According to DFT (PBEsol), ordered Mg0.5Hg0.5Te (Pmn21, No. 31) (remark: without LO-TO splitting) has an ω_max(Γ) of 261 cm^-1.
According to r2SCAN meta-GGA, a neutral Cu vacancy (VCu) (next to 4 Al, 6 Cu and 2 Ti) in TiCu2Al (P2/m, No. 10) (36 atoms/cell) has a mean density of states in a window of roughly ±0.4 eV centred on EF of 0.741 states/eV per atom.
According to PBEsol+SOC, the (100) face of RbMnSe2 (I-4m2, No. 119) (5.9 Å thick film) has a γ_surf of 0.5 J/m2.
At the HSE06 hybrid DFT level, the (11-20) face of CaYPt4In2 (P-6m2, No. 187) (9.1 Å thick film) (remark: doubtful: it includes the strain energy of another functional's geometry) shows a γ_surf of 1.2 J/m2.
At the r2SCAN meta-GGA level, NiB2O4 (C2/c) (remark: not the ground state) shows a calculated largest gap near EF of 2.710 eV and a calculated occupied-unoccupied gap of 2.710 eV.
At the DFT (PBEsol) level, PtCu6 (I4/mmm, No. 139) shows a bulk modulus K of 179 GPa.
According to r2SCAN meta-GGA, V4O2HF7 (P1, No. 1) (remark: doubtful: the cell and its end members may not have kept one structure) has a mixing energy relative to V2OF4 and V2OH4 in the C2/c structure of 9.480 meV/atom.
According to r2SCAN meta-GGA, Ru replacing Y (RuY) (17-fold site) in YSi3 (I4/mmm, No. 139) (1 of 8 replaced) has a mean density of states in a window of roughly ±0.4 eV centred on EF of 0.334 states/eV per atom.